Q: What does PET-OMat-S+D3(BJ) (machine-learned potential) give for the (100) surface of InAl2P3 (I-4m2) (t_film = 4.0 Å)?
A: The surface energy is 0.86 J/m².

Q: What does PET-OMat-S+D3(BJ) (machine-learned potential) give for the (11-20) surface of WZ AlAs (t_film = 8.0 Å)?
A: The surface energy is 0.88 J/m².

Task: estimate the PET-OMAD-S (machine-learned potential) result for the (010) surface of InGa3AlAs5 (Cm) (6.2 Å film).
Answer: surface energy 0.65 J/m²

Q: What does PET-MAD-S 1.6 (machine-learned potential) give for the (100) surface of Nb2WRuN3 (Imm2) (t_film = 8.4 Å)?
A: The surface energy is 1.73 J/m².